ZrSeTe, isolated sheet, -1% uniaxial strain in its plane, at right angles to a shortest lattice vector by r²SCAN => work function 4.9 eV
Sn2S3Se, sheet, on the lattice of Mo2S3Se by PBE (remark: doubtful) => work function 5.5 eV
TiSnSSe3, isolated sheet, +3% uniaxial strain along a shortest lattice vector by LDA => work function 5.9 eV
TiReS4, isolated sheet by PBE => work function 5.9 eV
ReSTe, isolated sheet by revPBE+SOC (remark: doubtful) => work function 4.6 eV
W3Se4, isolated sheet by PW91 => work function 4.5 eV
MoReS4, sheet by r²SCAN => work function 4.6 eV
VHfS2Se2, sheet by PBE => work function 5.6 eV
NiSb2Te4, sheet, +3% biaxial strain in its plane by PBEsol => work function 4.5 eV
WMo2ReS8, isolated sheet, -2.4% biaxial strain in its plane by PBE => work function 4.2 eV
RuFeBr6, isolated sheet, -0.8% biaxial strain in its plane by PBEsol (remark: doubtful) => work function 5.7 eV
ordered W0.25Mo0.75Se3, isolated sheet by PBE => work function 5.0 eV
Ag2Ga2SeSTe2, sheet by PBEsol+D3(BJ) (remark: doubtful) => work function 4.9 eV
ordered HfSnS0.5Se3.5, isolated sheet by PBEsol => work function 5.9 eV
ZrMoP2Cl2, isolated sheet by HSE06 (remark: doubtful: this k-mesh is coarse for a metal) => work function 5.2 eV
TaVS2Se2, sheet, on the lattice of TaNbS2Se2 by HSE06 (remark: doubtful: this k-mesh is coarse for a metal) => work function 5.6 eV
GeSc2Te4, isolated sheet by HSE06 (remark: doubtful) => work function 5.0 eV
FeClBr, isolated sheet by PBE (remark: doubtful) => work function 5.0 eV
C (carbon), isolated sheet, +3% biaxial strain in its plane by LDA (remark: doubtful) => work function 4.7 eV
ReSSe, isolated sheet by PBE+SOC (remark: doubtful) => work function 4.3 eV
MoReS3Se, isolated sheet, -0.75% uniaxial strain along a shortest lattice vector by PBEsol (remark: doubtful) => work function 4.6 eV
HfNbS4, sheet, -2% biaxial strain in its plane by PBEsol => work function 5.4 eV
Ti3SnSe8, sheet by rSCAN (remark: doubtful) => work function 5.5 eV
Hf2TaSe6, isolated sheet, +1.6% biaxial strain in its plane by PBE => work function 4.9 eV
PbTl2GeTe2, sheet, +2.4% uniaxial strain along a shortest lattice vector by PBEsol (remark: doubtful) => work function 5.2 eV
TiSn2S3Se3, sheet by PBEsol (remark: doubtful) => work function 6.0 eV
HfSe2 (hafnium diselenide), isolated sheet, on the lattice of NbSe2 by PBE => work function 5.0 eV
ordered NbSe1.5S0.5, isolated sheet, +2.25% biaxial strain in its plane by PBEsol => work function 5.8 eV
SnMoTe4, sheet by HSE03 (remark: doubtful: this k-mesh is coarse for a metal) => work function 4.5 eV
WCSe, isolated sheet, +1.5% biaxial strain in its plane by PBEsol => work function 4.2 eV
GeBiSbS4, sheet, +1% uniaxial strain in its plane, at right angles to a shortest lattice vector by vdW-DF (remark: doubtful) => work function 6.3 eV
In2Te3 (indium(III) telluride), isolated sheet, on the lattice of Sb2Te3 by rSCAN (remark: doubtful) => work function 5.8 eV